Calculated properties

According to RPBE//rev-vdW-DF2, the F-transfer step from adsorbed PFO to the Co(0001) surface, PFO* → PO* + F* has an activation barrier from the adsorbed reactant of 0.74 eV.
According to rev-vdW-DF2, the elementary step AlH(CH3)2* → Al(CH3)2* + H* on Al3Sc(111) (Al/Sc termination, I precoverage 5.2 nm⁻²) (1.16 nm² surface supercell) has a Al-H distance in the transition state (breaking bond) of 1.95 Å, a magnitude of the transition state's imaginary frequency (rigid slab) of 78 cm-1, a net Bader charge on the adsorbate in the transition state of -0.19 e and a zero-point correction to the forward barrier of -0.02 eV.
According to r2SCAN+rVV10, Janus monolayer PbSnSe2 of SnS type with Sn–Se in the top sublayer and Pb–Se in the bottom sublayer (optimized after seeding polar displacements) (remark: not checked against measurements) has a shortest Pb-Se distance (Pb with 5 neighbors) of 2.77 Å, a longest Pb-Se distance (Pb with 5 neighbors) of 3.18 Å, a shortest Sn-Se distance (Sn with 5 neighbors) of 2.71 Å and a longest Sn-Se distance (Sn with 5 neighbors) of 3.30 Å.
At the r2SCAN on HSE06 geometries level, N on O's site next to interstitial H in hexagonal La2O3 (P-3m1) (charge -1, spin 1/2, on the O site with 6 La at a mean 2.73 Å, about C3v symmetry, nucleus: O with 4 La at 2.30 to 2.42 Å and 1 H at 2.64 Å, 2.64 Å from the atom with the most spin, mean of 3 alike) (remark: this charge is never the stable one; in a test radical the isotropic part was over 25% off the all-electron value) shows an isotropic ¹⁷O hyperfine coupling a of -4.93 MHz and an axial ¹⁷O hyperfine coupling b (A∥ = a + 2b) of -3.91 MHz.
At the PBE0-D3(BJ)/SMD//B3LYP-D4 level, the aqueous reaction H2O2 + [Si(OH)3(OB(OH)3)]⁻ → Si(OH)3(OOH) + [B(OH)4]⁻ (undissociated molecules at 1 mol/L in pure water, no explicit solvent) (remark: checked against only a few measurements; continuum solvation is poor at so high a charge) shows a Gibbs energy of reaction at 25 °C of 35.8 kJ/mol.
According to rev-vdW-DF2, the band of the antisymmetric N-C stretch of CH3 bonded to N (the higher in wavenumber of 2 such; 2 modes per cell) at the reacting site after the step Ti(NMe2)4 → Ti(NMe2)3* + NMe2* on Ru(0001) with a (2×2) O adlayer at quarter-monolayer coverage in hcp hollows (1.0 nm² supercell) (remark: such values missed their lab check in r2SCAN+rVV10; the product may have lower forms) has a harmonic wavenumber (intensity-weighted mean) of 1137 cm-1.
According to DFT-PBEsol, rock-salt BaO with 4 Ca for Ba in 16 formula units (one quasi-random cell, stress-free, space group P1, pseudocubic axes a ≤ b ≤ c) (remark: the same calculation in PBEsol on the r2SCAN+rVV10 structure missed its lab check) has an optical permittivity along a of 4.28, an optical permittivity along b of 4.30 and an optical permittivity along c of 4.24.
According to detailed balance with unit sticking on optB88-vdW//rev-vdW-DF2, Cu(dmap)2 adsorbed on Al-terminated θ-CuAl2(001) (dmap: 1-dimethylamino-2-propoxide) (remark: the same calculation in rev-vdW-DF2 missed its lab check on binding energies; a bond is so stretched that an adsorbate may be little more than its pieces) has a log10 of the desorption rate constant in s⁻¹ (200 °C) of -32.8, a log10 of the desorption rate constant in s⁻¹ (300 °C) of -23.7 and a log10 of the desorption rate constant in s⁻¹ (400 °C) of -17.3.